DFT results

PBE gives NbHfCN (space group P3m1, No. 156) (lattice fixed to that of TaNbCN) an average distance from each atom to its closest neighbor of 2.236 Å and an average nearest-neighbor distance at the 6-coordinate Hf site of 2.277 Å. PBEsol predicts that a nanosheet of TiMnCl6 (+2.4% in-plane biaxial strain) has an average distance from each atom to its closest neighbor of 2.368 Å, a geometric thickness (center to center of the outermost atoms) of 2.714 Å, a minimum distance from Ti to its nearest neighbors of 2.351 Å and a maximum distance from Ti to its first-shell neighbors of 2.351 Å. PBEsol gives Ag2O3 (space group Fdd2, No. 43) (uniaxial ε_[001] = -1.5%, ε⊥ = 0) an average distance from each atom to its closest neighbor of 1.976 Å, a minimum distance from Ag to its nearest neighbors of 1.955 Å and a maximum distance from Ag to its first-shell neighbors of 2.032 Å. PBEsol predicts that Li2NbBiO6 (space group R-3) (+3% uniaxial strain along [0001], other dimensions held) has an average distance from each atom to its closest neighbor of 2.001 Å, a minimum distance from Li to its nearest neighbors of 1.988 Å and a maximum distance from Li to its first-shell neighbors of 1.988 Å. PBEsol predicts that Ni3Cu3Mn2 (space group P4mm, No. 99) (lattice fixed to that of Mn2Pt3Ni3) has an average distance from each atom to its closest neighbor of 2.565 Å and an average nearest-neighbor distance at the 12-coordinate Cu site of 2.649 Å. PBE gives a nanosheet of CuSnO2 an average distance from each atom to its closest neighbor of 2.029 Å, a geometric thickness (center to center of the outermost atoms) of 1.546 Å, a unit-cell parameter a of 3.840 Å and an average nearest-neighbor distance at the 4-coordinate Cu site of 1.952 Å. PBEsol predicts that HfTi3O8 (space group C222) (-3% biaxial strain in the (001) plane, other dimensions held) has an average distance from each atom to its closest neighbor of 1.900 Å, a minimum distance from Ti to its nearest neighbors of 1.874 Å and a maximum distance from Ti to its first-shell neighbors of 2.017 Å. PBEsol predicts that ScAlN2 (space group P3m1) (on the lattice of GaAlN2) has an average distance from each atom to its closest neighbor of 1.871 Å and an average nearest-neighbor distance at the 4-coordinate Sc site of 1.978 Å. PBE gives W6Cr7 (space group R-3m) (+1.5% biaxial strain in the (0001) plane, other dimensions held) an average distance from each atom to its closest neighbor of 2.550 Å, a minimum distance from Cr to its nearest neighbors of 2.429 Å and a maximum distance from Cr to its first-shell neighbors of 2.898 Å. PBEsol gives AlIn3Sc2N6 (space group Amm2, No. 38) (uniaxial ε_[010] = +3%, ε⊥ = 0) an average distance from each atom to its closest neighbor of 2.169 Å, a minimum distance from In to its nearest neighbors of 2.231 Å and a maximum distance from In to its first-shell neighbors of 2.464 Å. PBEsol predicts that ReMo2 (space group Fmmm, No. 69) (+2% equibiaxial strain in (001), other strain components zero) has an average distance from each atom to its closest neighbor of 2.703 Å, a minimum distance from Mo to its nearest neighbors of 2.703 Å and a maximum distance from Mo to its first-shell neighbors of 2.748 Å. PBEsol gives Al3Ga2P4As (space group R3m, No. 160) (lattice fixed to that of In2Al3P4As) an average distance from each atom to its closest neighbor of 2.444 Å and an average nearest-neighbor distance at the 4-coordinate Ga site of 2.459 Å. PBEsol predicts that a sheet of In3SbTe6 has an average distance from each atom to its closest neighbor of 2.865 Å, a geometric thickness (center to center of the outermost atoms) of 7.261 Å, a unit-cell parameter a of 4.245 Å, a b-axis lattice constant of 7.297 Å and an average nearest-neighbor distance at the 6-coordinate In site of 3.018 Å. PBEsol predicts that a nanosheet of SnSe2 has an average distance from each atom to its closest neighbor of 2.710 Å, a geometric thickness (center to center of the outermost atoms) of 3.177 Å, a unit-cell parameter a of 3.803 Å and an average nearest-neighbor distance at the 6-coordinate Sn site of 2.710 Å. PBEsol gives VCo2 (space group P-3m1) (on the lattice of VCr2) an average distance from each atom to its closest neighbor of 2.419 Å and an average nearest-neighbor distance at the 12-coordinate Co site of 2.592 Å. rVV10 gives TiPdS4 (space group P2/m) (on the lattice of HfPdS4) an average distance from each atom to its closest neighbor of 2.464 Å and an average nearest-neighbor distance at the 6-coordinate Ti site of 2.480 Å. rev-vdW-DF2 predicts that WS2 (space group P63/mmc) (on the lattice of WSe2) has an average distance from each atom to its closest neighbor of 2.449 Å and an average nearest-neighbor distance at the 3-coordinate S site of 2.449 Å. r2SCAN predicts that cubic Laves phase Al2Lu (space group Fd-3m, No. 227) (lattice fixed to that of ScAl2) has an average distance from each atom to its closest neighbor of 2.825 Å and an average nearest-neighbor distance at the 16-coordinate Lu site of 3.168 Å. r2SCAN gives Pb5SnSe6 (space group P2/m) (+1.6% biaxial strain in the (010) plane, other dimensions held) an average distance from each atom to its closest neighbor of 3.093 Å, a minimum distance from Sn to its nearest neighbors of 3.063 Å and a maximum distance from Sn to its first-shell neighbors of 3.088 Å. PBE predicts that CuLiBr2 (space group P4/mmm, No. 123) (lattice fixed to that of LiCuCl2) has an average distance from each atom to its closest neighbor of 2.570 Å and an average nearest-neighbor distance at the 6-coordinate Br site of 2.572 Å. PBE gives ordered NbAs0.5P0.5 (space group Cm, No. 8) (uniaxial ε_[100] = +1.6%, ε⊥ = 0) an average distance from each atom to its closest neighbor of 2.574 Å, a minimum distance from Nb to its nearest neighbors of 2.544 Å and a maximum distance from Nb to its first-shell neighbors of 2.663 Å. PBEsol predicts that a nanosheet of GaSbTe3 has an average distance from each atom to its closest neighbor of 2.875 Å, a geometric thickness (center to center of the outermost atoms) of 6.951 Å, a unit-cell parameter a of 4.108 Å and an average nearest-neighbor distance at the 6-coordinate Ga site of 2.866 Å. rev-vdW-DF2 predicts that TlAgTeO3 (space group Iba2, No. 45) (+2.25% shear, axes [100] and [010]) has an average distance from each atom to its closest neighbor of 2.086 Å, a minimum distance from Te to its nearest neighbors of 1.906 Å and a maximum distance from Te to its first-shell neighbors of 1.915 Å. PBE gives Co2SrO3 (space group Cmmm, No. 65) (+1.6% equibiaxial strain in (010), other strain components zero) an average distance from each atom to its closest neighbor of 2.006 Å, a minimum distance from Co to its nearest neighbors of 1.852 Å and a maximum distance from Co to its first-shell neighbors of 1.951 Å. PBE gives GaInAsSb (space group Pmm2, No. 25) (lattice fixed to that of InAlAsSb) an average distance from each atom to its closest neighbor of 2.621 Å and an average nearest-neighbor distance at the 4-coordinate Ga site of 2.618 Å. r2SCAN gives CuPbS2 (space group P4/mmm, No. 123) (lattice fixed to that of PbCuSe2) an average distance from each atom to its closest neighbor of 2.790 Å and an average nearest-neighbor distance at the 6-coordinate S site of 2.853 Å. PBEsol gives HfSiO4 (space group P2, No. 3) (+4.5% shear, axes [001] and [010]) an average distance from each atom to its closest neighbor of 1.710 Å, a minimum distance from O to its nearest neighbors of 1.617 Å and a maximum distance from O to its first-shell neighbors of 1.938 Å. PBE predicts that ordered In0.25Al0.75N (space group Pm, No. 6) (lattice fixed to that of GaAl3N4) has an average distance from each atom to its closest neighbor of 1.875 Å and an average nearest-neighbor distance at the 4-coordinate In site of 2.075 Å. PBE predicts that SnHgK2Cl6 (space group P4/mmm, No. 123) (lattice fixed to that of K2PbSnCl6) has an average distance from each atom to its closest neighbor of 2.938 Å and an average nearest-neighbor distance at the 6-coordinate Hg site of 2.767 Å. PBE gives RuTiO4 (space group P-421m, No. 113) (uniaxial ε_[001] = +1%, ε⊥ = 0) an average distance from each atom to its closest neighbor of 1.949 Å, a minimum distance from Ti to its nearest neighbors of 1.944 Å and a maximum distance from Ti to its first-shell neighbors of 2.040 Å. PBE predicts that Mg2BaAs2 (space group P-3m1, No. 164) (lattice fixed to that of BaMg2P2) has an average distance from each atom to its closest neighbor of 2.780 Å and an average nearest-neighbor distance at the 4-coordinate As site of 2.665 Å. PBEsol gives Al2GaInP4 (space group P3m1, No. 156) (+3% equibiaxial strain in (0001), other strain components zero) an average distance from each atom to its closest neighbor of 2.417 Å, a minimum distance from Al to its nearest neighbors of 2.386 Å and a maximum distance from Al to its first-shell neighbors of 2.446 Å.